{"formula": "W(110) with 3.5 Cl per nm² on its terrace", "case": "etch step *WOCl + *Cl → WOCl2(g) (the W is an adatom, and takes Cl from the terrace), 1.13 nm² cell", "xc": "r2SCAN+rVV10", "remark": "not checked against measurements", "activation barrier [eV]": 1.13, "reverse barrier (from an intermediate) [eV]": 0.03}
{"formula": "Si₀.₅Ge₀.₅(100)-2×1 surface with one chlorine atom bonded to each end of every dimer", "case": "reaction B2H6 → B2H5* + H*, 1.22 nm² surface unit cell", "xc": "r2SCAN+rVV10", "remark": "this method missed its lab check on barriers; a lower path may exist; one random arrangement of the alloy", "activation barrier (from the adsorbed state) [eV]": 2.02, "transition-state energy (relative to the separated reactants) [eV]": 1.83}
{"formula": "clean TiN(100) surface", "case": "reaction BuSH → SH* + C4H9* (BuSH = butanethiol), 1.16 nm² surface unit cell", "xc": "rev-vdW-DF2//r2SCAN+rVV10", "remark": "r2SCAN+rVV10 missed its lab check on barriers", "activation barrier (from the adsorbed state) [eV]": 1.05, "transition-state energy (relative to the separated reactants) [eV]": 0.12}
{"formula": "GaN(10-10), with one F on each top Ga and one H on each top N", "case": "etch step *NH + HBr(g) → Br (on 1 Ga) + *NH-H (HBr splitting its H-Br bond), 0.99 nm² cell", "xc": "r2SCAN+rVV10", "remark": "not checked against measurements", "activation barrier (from the adsorbed state) [eV]": 1.87, "transition-state energy (relative to the separated reactants) [eV]": 1.37, "reverse barrier [eV]": 0.56}
{"formula": "low-cristobalite SiO₂(101) with 4.9 single silanol groups per square nanometre", "case": "reaction O-WF5* + H2O → O-WF4(OH)* + HF (co-reactant's ligand exchange; following O-H* + WF6 → O-WF5* + HF; the grafted W is bonded to one O of the surface), surface cell area 1.63 nm²", "xc": "rev-vdW-DF2//r2SCAN+rVV10", "remark": "r2SCAN+rVV10 missed its lab check on barriers", "activation barrier (from the adsorbed state) [eV]": 0.87, "transition-state energy (relative to the separated reactants) [eV]": 0.18, "reverse barrier (from the adsorbed products) [eV]": 0.00, "overall barrier (largest rise from any state to a later one, desorption included) [eV]": 0.87}
{"formula": "Ru(0001) with its terrace covered by 4.0 F per nm²", "case": "etch step *RuO + *F → RuOF(g) (the Ru is an adatom, and takes F from the terrace), surface unit cell of 1.01 nm²", "xc": "r2SCAN+rVV10", "remark": "not checked against measurements; a higher saddle may lie on the way; a structure isn't fully relaxed", "activation barrier [eV]": 0.59, "reverse barrier (from the adsorbed products) [eV]": 0.59}
{"formula": "bare Mo(110)", "case": "reaction OctSH → C8H17S* + H* (by C-H scission; OctSH = 1-octanethiol), 1.54 nm² cell", "xc": "rev-vdW-DF2//r2SCAN+rVV10", "remark": "r2SCAN+rVV10 missed its lab check on barriers", "activation barrier (from the adsorbed state) [eV]": 0.77, "transition-state energy (relative to the separated reactants) [eV]": -1.49}
{"formula": "H-covered Si(110)", "case": "reaction Si2H6(g) + H* → Si2H5* + H2(g) (exchange with a surface group; the molecule's Si atom gives one of its own H atoms to the leaving group, and takes the surface's) at a surface Si atom, 1.25 nm² cell", "xc": "ωB97M-V//r2SCAN+rVV10", "remark": "not checked against measurements", "activation barrier (from the adsorbed state) [eV]": 2.20, "transition-state energy (relative to the separated reactants) [eV]": 1.91, "reverse barrier (from the adsorbed products) [eV]": 2.17, "overall barrier (largest rise from any state to a later one, desorption included) [eV]": 2.20}
{"formula": "OH-terminated anatase TiO₂(001) with 4.7 terminal OH groups per nm²", "case": "reaction (O)2TiCl2* + H2O → (O)2TiCl(OH)* + HCl (co-reactant's ligand exchange; following O-H* + TiCl4 → O-TiCl3* + HCl and then O-H* + O-TiCl3* → (O)2TiCl2* + HCl; the grafted Ti is bonded to two O of the surface), surface cell area 1.28 nm²", "xc": "RPBE//r2SCAN+rVV10", "remark": "r2SCAN+rVV10 missed its lab check on barriers", "activation barrier (from the adsorbed state) [eV]": 0.41, "transition-state energy (relative to the separated reactants) [eV]": 0.23, "reverse barrier (from the adsorbed products) [eV]": 0.18, "overall barrier (largest rise from any state to a later one, desorption included) [eV]": 0.41}
{"formula": "amorphous Si₃N₄ surface with 4.3 NH₂ nm⁻² and 4.3 NH nm⁻²", "case": "reaction [C4H7O2]* + MoCl5 → Cl* + [C4H7O2]MoCl4 at a full inhibitor layer of butanoic acid (bound by nPrCOOH + NH2* → C4H7O2* + NH3; 4.3 per nm²), 1.16 nm² surface unit cell", "xc": "HSE06-D3(BJ)//r2SCAN+rVV10", "remark": "not checked against measurements; a structure isn't fully relaxed; from a constrained structure, not a true saddle; its edge-sharing tetrahedra may be unusually reactive; its electronic state is in doubt; one patch of a glass that a learned potential made; other bonds change too; the slab has a lower form", "activation barrier (from the adsorbed state) [eV]": 4.32}
{"formula": "fluorinated wurtzite ZnO(10-10), with 11.9 F per nm²", "case": "ligand transfer F* + Zn(C2H5)2 → C2H5* + ZnF(C2H5), which hands C2H5 to a top Zn atom (originally bonded to 4 F and 1 O), 1.34 nm² cell", "xc": "RPBE//r2SCAN+rVV10", "remark": "r2SCAN+rVV10 missed its lab check on barriers; its electronic state is in doubt; other bonds change too; the saddle may be that of another motion; the surface is metastable, as it has a lower form; this method's largest rise lies between other states", "activation barrier (from the adsorbed state) [eV]": 0.22, "overall barrier (largest rise from any state to a later one, desorption included) [eV]": 0.85}
{"formula": "bare hexagonal La2O3(0001)", "case": "reaction HfCl4 → HfCl3* + Cl* (dissociative adsorption), surface cell area 1.20 nm²", "xc": "RPBE//r2SCAN+rVV10", "remark": "r2SCAN+rVV10 missed its lab check on barriers; a lower path may exist; the saddle may be that of another motion", "activation barrier (from the adsorbed state) [eV]": 0.32, "transition-state energy (relative to the separated reactants) [eV]": -0.65, "reverse barrier [eV]": 0.04}
{"formula": "a-HfO₂ (6.7 OH/nm²)", "case": "reaction C3H9Si* + H2O → C3H10OSi + H* at a full inhibitor layer of chlorotrimethylsilane (bound by SiMe3Cl + H* → SiC3H9* + HCl; 2.5 per nm²), 1.19 nm² surface unit cell", "xc": "HSE06-D3(BJ)//r2SCAN+rVV10", "remark": "r2SCAN+rVV10 missed its lab check on layers' densities and losses; one patch of a glass that a learned potential made", "activation barrier (from the adsorbed state) [eV]": 2.09, "transition-state energy (relative to the separated reactants) [eV]": 1.20, "reaction energy (from the separated reactants to the adsorbed products) [eV]": -0.29, "reaction energy (from the separated reactants to the separated products) [eV]": 0.58, "desorption energy of the gaseous product [eV]": 0.87}
{"formula": "hydroxylated (111) surface of bixbyite-type In₂O₃, bearing 3.4 bridging OH groups per square nanometre", "case": "reaction O-H* + Sn(iPr)(NMe2)3 → O-Sn(iPr)(NMe2)2* + HNMe2 (first ligand exchange), surface cell area 1.78 nm²", "xc": "rev-vdW-DF2//r2SCAN+rVV10", "remark": "r2SCAN+rVV10 missed its lab check on barriers", "activation barrier (from the adsorbed state) [eV]": 0.01, "transition-state energy (relative to the separated reactants) [eV]": -1.39, "reverse barrier (from the adsorbed products) [eV]": 0.04, "overall barrier (largest rise from any state to a later one, desorption included) [eV]": 0.71}
{"formula": "CuCl2(001)", "case": "ligand transfer Cl* + HCOOH → HCOO* + HCl, which hands HCOO to a top Cu atom (originally bonded to 4 Cl), 1.67 nm² cell", "xc": "r2SCAN+rVV10", "remark": "this method missed its lab check on barriers; a lower magnetic state may exist; the saddle may be that of another motion", "activation barrier (from the adsorbed state) [eV]": 2.03, "transition-state energy (relative to the separated reactants) [eV]": 1.80, "reverse barrier (from the adsorbed products) [eV]": 1.34, "overall barrier (largest rise from any state to a later one, desorption included) [eV]": 2.03}
{"formula": "AlN(10-10), with one NH2 on each top Al and one H on each top N", "case": "reaction N-AlEt2* + NH3 → N-AlEt(NH2)* + C2H6 (co-reactant's ligand exchange; following N-H* + AlEt3 → N-AlEt2* + C2H6; the grafted Al is bonded to one N and one NH2 of the surface), 0.93 nm² cell", "xc": "HSE06-D3(BJ)//r2SCAN+rVV10", "remark": "r2SCAN+rVV10 missed its lab check on barriers; a higher saddle may lie on the way", "activation barrier (from the adsorbed state) [eV]": 1.51, "transition-state energy (relative to the separated reactants) [eV]": 1.09, "reverse barrier (from the adsorbed products) [eV]": 2.00}